DFT results

We ran r²SCAN+rVV10//rev-vdW-DF2 on the reaction Co(CH3C(O)CHC(CH2)O)(acac)* → Co(acac)* + CH3C(O)CHC(CH2)O* on Si-terminated CoSi2(111) (acac: acetylacetonate) (remark: this method puts whole depositions too far uphill) and found that its energy of reaction with all species adsorbed separately is -0.82 eV.
We ran optB86b-vdW on a bilayer of GaSe-type Ga2SSe (Se-Ga-Ga-S from the bottom) on H-MoTe2 in AbA AbbA stacking (atomic planes listed from the bottom, A/B/C for anions, layers strained to share one in-plane unit cell) (remark: not checked against measurements; sensitive to the choice of valence shells) and found that its energy relative to AbA BccB stacking is 74.61 meV per unit cell and its interlayer spacing d (between the facing atomic planes) is 3.977 angstrom.
We ran rev-vdW-DF2 on CH3CHCH3 adsorbed on N/Ti-terminated TiN(100) and found that its net adsorbate charge (Bader partitioning of the electron density) is -0.53 e, its Δφ on adsorption at 1.07 nm² per adsorbate is 0.35 eV and its upper end of the adsorbate's harmonic vibrational spectrum is 2982 1/cm.
When the reaction O-H* + GaMe3 → O-GaMe2* + CH4 (GaMe3 = trimethylgallium) at a full inhibitor layer of (dimethylamino)trimethylsilane (bound by SiMe3(NMe2) + H* → SiC3H9* + C2H7N; 2.7 per nm²), less one molecule per cell, on amorphous Al2O3 with 7.2 OH per nm² (1.11 nm² cell) is calculated with r²SCAN+rVV10 (remark: one patch of a glass that a learned potential made; the slab has a lower form), the reacting H-C distance at the transition state is 1.40 angstrom, the reacting Ga-O distance at the transition state is 2.94 angstrom, the reacting O-H distance at the transition state is 1.24 angstrom and the reacting Ga-C distance at the transition state is 2.16 angstrom.